| Formula | Space group | System | Functional | Volume [Å³/atom] |
|---|---|---|---|---|
| cubic aluminum phosphide | - | - | vdW-DF2 | 22.1 |
| rhombohedral RhCo | R-3m | +3.6% biaxial strain parallel to (11-20) | MACE-MPA-0 (machine-learned potential) | 13.6 |